When cubic CuIn2 (#225) (same cell size and shape as AuIn2) is calculated with AM05, the DOS within ~0.2 eV of EF is 0.379 states/eV per atom and the ⟨vF⟩ is 12.09 10⁵ m/s.
We ran PW91 on rock-salt SnSb (Fm-3m) and found that its DOS within ~0.2 eV of EF is 0.493 states/eV per atom and its ⟨vF⟩ is 12.62 10⁵ m/s.